Calculated properties

CsNaHfS3 in Cmcm, No. 63 by r²SCAN+rVV10 → m_h* along c 0.60 m_e, b-axis hole mass m_h,b 2.1 m_e, hole effective mass along a 14 m_e
LaCoS3 in Pnma, No. 62 by r²SCAN shifted to the HSE06 gap → n (E ∥ a, λ = 589 nm) 3.52, index of refraction along b at a wavelength of 589 nm 3.58, real part of the refractive index for E ∥ c at 589 nm 3.63
Ag2BiSnTe4 in P2/m by r²SCAN+rVV10 → V/N 28.1 Å^3/atom
CuGaI4 in I-4, No. 82 by r²SCAN+rVV10 → Pugh's ratio B/G 1.52, v_l 2.33 km s⁻¹, S-wave velocity V_S 1.38 km s⁻¹, mean sound speed 1.53 km s⁻¹, Debye temperature 139 K, theoretical minimum κ_L 0.26 W/mK